Computed values

Task: estimate the RPBE result for a Si_Co center in hcp Co.
Answer: local magnetic moment on the solute atom -0.1 μB and difference in total spin moment between the defective and perfect supercells, M(defect) − M(perfect) -3.1 μB